DFT results

[HSE06-D3(BJ)//r2SCAN+rVV10] bulk NiCl2 (R-3m), etch reaction NiCl2(s) + HBr(g) → NiClBr(g) + HCl(g) (remark: only r2SCAN+rVV10 has a lab check's verdict): overall reaction energy per atom removed = 2.41 eV
[rev-vdW-DF2] one aluminum atom incorporated in MnP-type RhSi at the silicon lattice site 4.2 Å below the (011) surface terminated by silicon, axes b < a < c (remark: this method missed its lab check on pure metals): substitution energy (Al taken from solid Al, Si returned to solid Si) = 0.22 eV
[a collision-limit estimate on ωB97M-V//PBE0-D3(BJ)] the gas-phase reaction La(iPr-amd)3 → La(iPr-amd)2 + iPr-amd, iPr-amd: N,N'-diisopropylacetamidinato (remark: not checked against measurements; the functionals disagree widely): log10 of an upper bound on the high-pressure rate constant in s⁻¹ (200 °C) = -32.3, log10 of an upper bound on the high-pressure rate constant in s⁻¹ (300 °C) = -22.8, log10 of an upper bound on the high-pressure rate constant in s⁻¹ (400 °C) = -16.1
[PBEsol on r2SCAN geometries] MoC (molybdenum monocarbide) (No. 187), vacancy-mediated cobalt diffusion, on Mo's site, paired with a vacancy of Mo (remark: not checked against measurements): solute-vacancy binding energy (positive if they attract) = 0.18 eV
[LDA] stack of two identically oriented MoSe2 monolayers with an interlayer registry halfway between AbA BcB and AbA CaC, at -2% biaxial strain, sites lettered from the bottom, anions in capitals (remark: not checked against measurements): energy relative to AbA BcB stacking = 18.10 meV per unit cell, interlayer spacing between the facing atomic planes = 3.232 Å
[RPBE] iridium cluster containing 3 atoms, supported on platinum(111), lowest form found, unreacted with the surface (remark: the same calculation in r2SCAN+rVV10 missed its lab check): binding energy per atom against isolated adatoms (positive if bound) = 0.68 eV, energy to detach one atom as an isolated adatom = 1.17 eV, energy per atom relative to the bulk metal = 1.54 eV, binding energy per atom against free atoms (positive if bound) = 4.99 eV
[PBE0-D3(BJ)] gas-phase reaction In(OiPr) → InH + Me2CO (remark: not checked against measurements): reaction enthalpy at 298 K = 151.0 kJ/mol, reaction entropy at 298 K and 1 bar = 144 J/(mol K)
[LAK on r2SCAN geometries] amorphous InGaZnO4 cooled from the melt at 270 K/ps, In atom (bonded to 5 O at 2.10 to 2.17 Å), defect-free, quenched sample 1 (remark: such values missed their lab check, which had only other elements; a learned potential made the glass; the sign means little, as η is near 1): quadrupole coupling C_Q of ¹¹⁵In = -141 MHz
[HSE06] monoclinic Hf0.25Zr0.75O2, space group P21/c, with Ce substituted on 3.12% of the cation sublattice, stress-free, one quasi-random Zr24Hf7CeO64 cell (remark: not checked against measurements): mean optical permittivity = 4.49
[ωB97M-V//ωB97X-D3(BJ)] the gas-phase dissociation BCl3(SMe2)⁺ (in loosely held pieces) → BCl3 + Me2S⁺ (remark: not checked against measurements): dissociation energy at 0 K = 0.31 eV
[HSE06 ΔSCF on r2SCAN geometries] amorphous In-Ga-Zn oxide (In:Ga:Zn = 1:4:1), Zn atom (neighbours O at 1.95, 2.02, 2.03, 2.10 and 2.33 Å; nearest metal Ga at 2.80 Å), defect-free, quenched sample 2 (remark: not checked against measurements; a learned potential made the glass): core-level Zn 2p binding-energy shift (relative to its element's mean in the defect-free film) = 0.08 eV
[PW6B95-D3(BJ)//ωB97X-D3(BJ)] gas-phase reaction MoOF4 + SiH3NHSiH3 → MoO(N(SiH3)2)F3 + HF, second reactant: a molecular model of an imide bridge; surface modeled: silicon nitride (remark: not checked against measurements): reaction enthalpy at 298 K = 23.8 kJ/mol
[rev-vdW-DF2] adsorbed Rh(C2H4)(acac) on the rhodium (111) surface, acac: acetylacetonate (remark: this method missed its lab check): formation energy (against Rh(s), CH4(g), H2O(g) and H2(g)) = 6.40 eV
[r2SCAN+rVV10] zinc-blende-type AlN alloyed with Cr at a cation fraction of 4.17%, stress-free, one quasi-random Al46Cr2N48 cell: volume per cation site = 20.91 Å³, net spin moment of the cell (from a start with parallel spins) = 6 μB
[one-shot HSE06 on r2SCAN+rVV10 orbitals and geometries] t-ZrO2 (101) slab in vacuum (P42/nmc, 5 cation layers), indexed on a 3.6 × 3.6 × 5.2 Å cell, with 4 × (O added as a peroxide) on each face per 45 Å² cell (remark: this method missed its lab check; the k-mesh can miss a band edge): ionisation energy (from the bulk band edge, face with the higher vacuum level) = 8.75 eV, ionisation energy (from the bulk band edge, face with the lower vacuum level) = 8.60 eV
[r2SCAN+rVV10] clean Si(001)-2×1, reaction S (adatom) + Si (top layer) → S (top layer) + Si (adatom) (incorporation of an adatom), 2.36 nm² cell (remark: not checked against measurements): incorporation energy (negative if favourable) = 0.56 eV